Q: What does r2SCAN+U give for Ni7O8 (Fm-3m)?
A: The mass density is 6.27 g/cm3 and the energy above the convex hull of competing phases is -15 meV/atom.

Q: What does r2SCAN+rVV10 give for CuPbF3 (P63)?
A: The mass density is 7.51 g/cm3, the energy above the convex hull of competing phases is 163 meV/atom and the crystal binding energy relative to isolated atoms is 3.93 eV/atom.

Task: estimate the r2SCAN+rVV10 result for Hg2CuCsI6 (P21).
Answer: mass density 5.71 g/cm3 and crystal binding energy relative to isolated atoms 2.09 eV/atom

Q: What does r2SCAN+rVV10 give for KCs2As (P63/mmc)?
A: The mass density is 3.68 g/cm3, the energy above the convex hull of competing phases is -6 meV/atom and the crystal binding energy relative to isolated atoms is 1.86 eV/atom.

Q: What does r2SCAN+U give for Mo5MnO12 (P-1)?
A: The mass density is 5.91 g/cm3, the energy above the convex hull of competing phases is 27 meV/atom and the DOS at E_F is 0.11 per eV per atom.

Q: What does r2SCAN+U give for VMnCuO4 (Imma)?
A: The mass density is 5.23 g/cm3 and the DOS at E_F is 0.148 per eV per atom.

Q: What does r2SCAN+rVV10 give for ScPt2KS6 (P-31m)?
A: The mass density is 4.55 g/cm3, the energy above the convex hull of competing phases is 65 meV/atom and the crystal binding energy relative to isolated atoms is 4.61 eV/atom.

Task: estimate the PBE result for potassium cuprate(III) (Cmcm).
Answer: mass density 2.74 g/cm3, energy above the convex hull of competing phases 56 meV/atom and crystal binding energy relative to isolated atoms 3.63 eV/atom

Task: estimate the PBE result for Laves phase Cu3Mg2Si.
Answer: mass density 5.14 g/cm3, energy above the convex hull of competing phases -74 meV/atom, crystal binding energy relative to isolated atoms 3.26 eV/atom and DOS at E_F 0.22 per eV per atom

Task: estimate the r2SCAN result for Ba2Bi2O7 (Imma).
Answer: mass density 7.39 g/cm3, energy above the convex hull of competing phases -15 meV/atom and crystal binding energy relative to isolated atoms 4.42 eV/atom

Task: estimate the r2SCAN+U result for Cs2Ra2V3F12 (R-3).
Answer: mass density 5.49 g/cm3 and energy above the convex hull of competing phases 56 meV/atom

Q: What does r2SCAN+rVV10 give for BiCsP2S6 (P-1)?
A: The mass density is 3.68 g/cm3, the energy above the convex hull of competing phases is 13 meV/atom and the crystal binding energy relative to isolated atoms is 3.53 eV/atom.

Task: estimate the PBE result for Re3S2Br5 (R3).
Answer: mass density 4.92 g/cm3, energy above the convex hull of competing phases -5 meV/atom and crystal binding energy relative to isolated atoms 4.13 eV/atom

Q: What does r2SCAN+rVV10 give for MnTe (Pnma)?
A: The mass density is 5.09 g/cm3 and the crystal binding energy relative to isolated atoms is 3.51 eV/atom.
As measured, MnTe (P63/mmc) has a cohesive energy of 585 kJ/mol (heats of formation). As measured, MnTe (α, NiAs type, P63/mmc) has a density of 6.14 g/cm³ (from older lattice constants, X-ray lattice constants).

Task: estimate the PBE result for Sn2Hf5S12 (C2/m) (ISPIN = 1).
Answer: mass density 4.29 g/cm3 and crystal binding energy relative to isolated atoms 5.28 eV/atom

Task: estimate the r2SCAN result for Cu4NaTe3 (P-6m2).
Answer: mass density 6.20 g/cm3, energy above the convex hull of competing phases 18 meV/atom, crystal binding energy relative to isolated atoms 3.20 eV/atom and DOS at E_F 0.41 per eV per atom